DFT results

## AgCu5 [P-62m]
r2SCAN+SOC results
theoretical electronic band gap: 0.00 eV

## Ba2Zn2AsSbF2 [P4mm], under uniaxial strain of -1% in the [100] direction
r²SCAN results
strain energy per atom: 0.629 meV/atom
uniaxial normal stress (compression negative): -0.893 GPa

## AlGaN2 [R3m], ε_biax = -0.8% in the (0001) plane
r²SCAN results
atomic volume: 10.8 Å³ per atom

## CaCu4In [F-43m], under uniaxial strain of +1.5% in the [001] direction
WC results
theoretical electronic band gap: 0.00 eV

## InAl2NAs2 [Imm2], (100) plane strained biaxially by -2.25%, remaining dimensions unchanged
r²SCAN results
softest optical mode frequency at q = 0 (negative if unstable): 102.7 cm^-1

## RbSr2O6At [R-3]
r²SCAN results
remark: without LO-TO splitting
highest phonon wavenumber at q = 0 (without LO–TO splitting): 660 cm^-1

## C15 TaV2, ε_biax = -0.8% in the (111) plane
HSE results
remark: without LO-TO splitting
highest phonon wavenumber at q = 0 (without LO–TO splitting): 328 cm^-1

## In2AlGaN3Sb [Cm]
HSE results
theoretical electronic band gap: 0.00 eV

## Au4CaSb2 [R-3m]
r²SCAN results
density of states within about 0.2 eV of the Fermi energy: 0.197 states/eV per atom

## CrRu2Si [R-3m]
GGA-PBEsol results
atomic volume: 12.5 Å³ per atom

## Ca2RhPdGa [Imm2]
GAM results
ΔHf: -0.47 eV atom⁻¹

## ZnCdSn3O8 [Cm], +1.5% uniaxial strain along [010]
PET-MAD-S 1.6 (machine-learned potential) results
strain energy per atom: 2.041 meV/atom
uniaxial normal stress (compression negative): 3.382 GPa